Calculated properties

Compound	Symmetry	Case	Functional	Surface energy [J/m²]
Ga2SiSe	No. 33	(100) slab	r²SCAN	0.65
CaBa2B2N4	No. 12	(010) slab	r²SCAN+rVV10	1.06